DFT results

formula & space group & functional & total magnetic moment per atom [μ_B/atom] \\
\hline
HfFe5 & F-43m, #216 & LDA+SOC & 1.54 \\